Simulation summary

PBE predicts that CsRb3Au4 [Pm-3m] has an enthalpy of formation of -0.27 eV atom⁻¹.

r²SCAN+rVV10 gives Cs$_{2}$K$_{4}$BiP [P4/mmm, No. 123] an enthalpy of formation of -0.44 eV atom⁻¹.

PBE gives Al4O3(AsO4)2 [P-1] an enthalpy of formation of -2.20 eV atom⁻¹.

HSE06 gives BaSrScNbO6 [R3] an enthalpy of formation of -3.23 eV atom⁻¹.